Crystal; Space group; Case; Functional; Remark; Defect-induced change in the 2p binding energy of one silicon atom 2.3 Å from the center of the defect (initial-state model, relative to the perfect crystal) [eV]; Initial-state Si 2p BE shift vs. the perfect crystal (avg. of 2 atoms, 2.4 Å from defect center) [eV]; Defect-induced change in the 1s binding energy of one carbon atom 2.5 Å from the center of the defect (initial-state model, relative to the perfect crystal) [eV]; Initial-state C 1s BE shift vs. the perfect crystal (avg. of 2 atoms, 2.6 Å from defect center) [eV]; Defect-induced change in the 1s binding energy of one carbon atom 2.9 Å from the center of the defect (initial-state model, relative to the perfect crystal) [eV]; Initial-state C 1s BE shift vs. the perfect crystal (avg. of 4 atoms, 3.2 Å from defect center) [eV]
4H-SiC; No. 186; (Ti_{Si}–N_{C}) defect complex, 4H structure, charge state +1, at the carbon site coordinated by 4 Si at 1.88 to 1.90 Å and the silicon site coordinated by 4 C at 1.88 to 1.89 Å; r²SCAN; such values missed their lab check; 0.99; 0.98; 0.22; 0.20; 0.74; 0.55